Calculated properties

Within PBEsol+U+SOC, La2CoCrO6 in R-3 is found to have a total magnetic moment per atom of 0.30 μ_B/atom.
Within DFT (PBEsol), Zn9Se8 in Fm-3m is found to have a density of states N(E) averaged over approximately EF ± 0.4 eV of 0.196 states/eV per atom.
NiSbSe4 in C2/m was studied in rVV10, where its cell volume per atom equals 23.3 Å³/atom.
Within PBEsol+SOC, Li2MnSiSe4 in I-42m is found to have a total magnetic moment per atom of 0.62 μ_B/atom.